First-principles data

compound, symmetry, case, functional, "near-Fermi-level density of states (DOS, window half-width ≈ 0.2 eV) [states/eV per atom]", strain energy [meV/atom], average in-plane stress (tensile positive) [GPa]
trigonal ordered Sn0.5Ge1.5C, "P3m1, #156", "+1.6% biaxial strain in the (0001) plane, other dimensions held", OFR2, 0.112, 4.864, 3.536